First-principles data

[rev-vdW-DF2] trigonal PtS2 (space group No. 164), freestanding sheet, 4 layers: electron band mass = 0.38 m_0
[GGA-PBEsol] monoclinic Be6SeTe5 (space group No. 8): electron band mass = 0.25 m_0
[GGA-PBEsol] monoclinic NbO10Ta2V (space group No. 6): electron band mass = 2.83 m_0
[GGA-PBEsol] hexagonal InS (space group No. 194), freestanding sheet, 3 layers: electron band mass = 0.20 m_0
[GGA-PBE] orthorhombic Ga2S2SeTeTl2 (space group No. 28): electron band mass = 0.32 m_0
[LDA] MgZnGe2O6 (space group R3): electron band mass = 0.26 m_0
[r²SCAN] Al8S3SeTe4, freestanding sheet: electron band mass = 0.46 m_0
[r²SCAN] triclinic MgNa4O8Si2Zn (space group No. 1): electron band mass = 0.44 m_0
[rev-vdW-DF2] monoclinic ordered WSe0.5Te1.5 (space group No. 12), freestanding sheet, 1 layer: electron band mass = 0.40 m_0
[GGA-PBEsol] monoclinic O4TaY (space group No. 4): electron band mass = 1.39 m_0
[r²SCAN] trigonal S3Se4Sn4Te (space group No. 156), freestanding sheet, 1 layer: electron band mass = 0.32 m_0
[PBE+D3(BJ)] Hf2TiS6 (space group C2/m) (remark: doubtful): electron band mass = 0.66 m_0